First-principles data

PET-MAD-S 1.6 (machine-learned potential) gives SnPbSeTe in P4/mmm a V/N of 31.4 Å³ per atom.